N12 run on TaGeP (P4/nmm, no. 129) finished: DOS near E_F (about ±0.2 eV) = 0.216 states/eV per atom
SevenNet-l3i5 (machine-learned potential) run on ZrNbAl6 (C2/m, no. 12) finished: incompressibility = 116 GPa